First-principles data

molybdenum mononitride (space group Pnma, No. 62), carbon interstitial defect (C_{i}), another low site, C takes a site of N and pushes that atom out, C next to 1 N, host N displaced off the lattice sites, 0.52 Å from the nearest ideal N site by RPBE on rescaled r²SCAN geometries (remark: not checked against measurements) → ΔE vs. r2SCAN ground-state site (C coordinated by 6 Mo, off-site host N), excl. ZPE 0.24 eV
IrSi (space group Pnma), interstitial Cl, another low site, Cl next to 2 Si and 3 Ir, host Si displaced off the lattice sites, 0.74 Å from the nearest ideal Si site by r²SCAN (remark: not checked against measurements; the small cell strains the interstitial, raising its energy) → ΔE vs. r2SCAN ground-state site (Cl coordinated by 1 Si + 3 Ir, off-site host Si), excl. ZPE 0.12 eV
titanium carbosilicide (space group P63/mmc, No. 194), hydrogen interstitial defect (H_{i}), another low site, H next to 3 Ti and 3 Si and 1 C, 2.03 Å from the nearest ideal Si site by r²SCAN (remark: not checked against measurements) → E − E_ref (no ZPE, ref. = most stable site in r2SCAN, with H adjacent to 2 Ti + 3 Si) 0.09 eV
tantalum heminitride (space group P-31m, No. 162), sulfur interstitial defect (S_{i}), another low site, S next to 6 Ta and 1 N, host N displaced off the lattice sites, 2.07 Å from the nearest ideal Ta site by r²SCAN+rVV10 on rescaled r²SCAN geometries (remark: not checked against measurements; the lowest interstitial has a host atom off its site, which may take a high barrier to reach) → E − E_ref (no ZPE, ref. = most stable site in r2SCAN, with S adjacent to 6 Ta + 1 N and host N moved off-lattice) 0.05 eV